First-principles data

We ran a collision-limit estimate on CCSD(T)//PBE0-D3(BJ) on the gas-phase reaction AgCl(NMe3) → AgCl + NMe3 (remark: not checked against measurements) and found that its log₁₀ of the upper-bound high-pressure-limit rate coefficient in s⁻¹ at 200 °C is 1.9, its log₁₀ of the upper-bound high-pressure-limit rate coefficient in s⁻¹ at 300 °C is 4.7 and its log₁₀ of the upper-bound high-pressure-limit rate coefficient in s⁻¹ at 400 °C is 6.6.
When the reaction O-H* + O-Hf(MeCp)2(OMe)* → (O)2Hf(MeCp)2* + MeOH (later ligand exchange; following O-H* + Hf(MeCp)2Me(OMe) → O-Hf(MeCp)2(OMe)* + CH4; the grafted Hf is bonded to one O of the surface) on hydroxylated monoclinic HfO2(-111) with 2.3 terminal and 2.3 bridging OH/nm² (slab model with a 1.31 nm² lateral cell) is calculated with r2SCAN+rVV10 (remark: other bonds change too), the zero-point energy correction to the activation energy is -0.04 eV and the change in the reaction energy on including ZPE, with the products fully separated is -0.09 eV.